DFT results

Compound	Symmetry	Case	Functional	Remark	Result
Sr2Mg3O5	#71	-0.8% strain applied along the [001] axis	r2SCAN	-	distance from strontium to the furthest atom in its first coordination sphere 2.720 Å; average strain perpendicular to the loading direction 0.212 %
Zr2TiO	C2/c	-	PBEsol	-	average volume per atom 16.1 Å^3/atom
Ga3AlSb2PN	Pm	-	MACE-MPA-0 (machine-learned potential)	doubtful: it relaxed to a cell whose proportions differ from the given one's by over 8%	formation energy per atom -0.21 eV atom⁻¹
ordered Si0.5Ge0.1Sn0.4	#160	-	r2SCAN	-	lattice parameter a 4.193 Å; cell parameter along the c axis 51.23 Å; mass per unit volume 4.394 g/cc; average distance from each atom to its closest neighbor 2.453 Å; shortest Sn–neighbor distance in the first coordination shell 2.580 Å; distance from tin to the furthest atom in its first coordination sphere 2.833 Å
Pb3HgSnS5	R3m	-	PBEsol	-	formation energy per atom -0.44 eV atom⁻¹
PbRuTeO6	#149	-	SOGGA	-	Voigt–Reuss–Hill shear modulus 44.47 GPa; Young's modulus E in the Hill approximation 116.4 GPa; C11 222.4 GPa; C12 117.7 GPa; C13 61.39 GPa; C33 98.90 GPa
LiCaCoH6	#216	+2% biaxial strain parallel to (110), zero out-of-plane strain	PBEsol	without LO-TO splitting	highest Γ-point phonon frequency 1875 cm⁻¹
carbon	#166	+3.6% strain along the [0001] axis, no transverse cell relaxation	vdW-DF-C09	-	strain-induced change in total energy 1.950 meV/atom; uniaxial stress (tension positive) 1.774 GPa